Simulation summary

- tetragonal TiNbRu$_2$ (P4/mmm), neutral missing ruthenium atom (V$_\text{Ru}$), 32-site supercell, all Δμ = 0 relative to the elemental phases: LDA (remark: doubtful: it includes the strain energy of another functional's geometry) energy of formation 1.58 eV
- t-zirconium oxide, neutral missing zirconium atom (V$_\text{Zr}$), 24-atom simulation cell, Zr-rich chemical potentials: r2SCAN (remark: doubtful: it includes the strain energy of another functional's geometry) energy of formation 16.90 eV
- ordered Al$_{0.625}$Ga$_{0.375}$Te$_{0.5}$Se$_{0.5}$, neutral gallium-on-selenium antisite (Ga$_\text{Se}$) (site 1 of 3) in a sheet, 32-site supercell, all Δμ = 0 relative to the elemental phases: PBE (remark: doubtful: it includes the strain energy of another functional's geometry) energy of formation 3.26 eV
- gamma-TiAl (P4/mmm), neutral Ti vacancy, 32-atom cell, Ti-rich: PET-OMat-S (machine-learned potential) energy of formation 1.85 eV
- monoclinic SnSi$_4$C$_3$Ge$_2$ (Cm), neutral germanium self-interstitial (Ge$_\text{i}$), 30-site supercell, all Δμ = 0 relative to the elemental phases: PBE energy of formation 1.84 eV
- fluorite-type cobalt disilicide, neutral silicon-on-cobalt antisite (Si$_\text{Co}$), 24-atom simulation cell, Si-rich chemical potentials: PET-OMAD-S (machine-learned potential) energy of formation 0.64 eV
- orthorhombic Mg$_5$ZnS$_6$ (Cmmm), neutral missing sulfur atom (V$_\text{S}$) (site 2 of 4), 24-site supercell, all Δμ = 0 relative to the elemental phases: SevenNet-0 (machine-learned potential) energy of formation 2.78 eV
- monoclinic ordered Ge$_{0.1}$Si$_{0.9}$ (Cm), neutral missing silicon atom (V$_\text{Si}$) (site 1 of 9), 30-atom simulation cell, Ge-rich chemical potentials: AM05 (remark: doubtful: it includes the strain energy of another functional's geometry) energy of formation 2.89 eV
- hexagonal TaWS$_2$Se$_2$ (P$\bar{6}$m2), neutral tantalum-on-tungsten antisite (Ta$_\text{W}$), 24-site supercell, all Δμ = 0 relative to the elemental phases: MACE-MPA-0 (machine-learned potential) (remark: doubtful: it includes the strain energy of another functional's geometry) energy of formation -0.95 eV
- rhombohedral MgPb$_3$Se$_4$ (R$\bar{3}$m), neutral missing magnesium atom (V$_\text{Mg}$), 32-site supercell, all Δμ = 0 relative to the elemental phases: PBE energy of formation 3.22 eV
- FeCo2PtNi4 (P-4m2), neutral Co-on-Fe antisite, 32-atom cell, from the pure elements: PET-OMat-S (machine-learned potential) energy of formation 0.20 eV
- monoclinic Sn$_2$GeSe$_6$ (C2/m), neutral missing tin atom (V$_\text{Sn}$), 27-site supercell, all Δμ = 0 relative to the elemental phases: PBE+D3(BJ) energy of formation 2.13 eV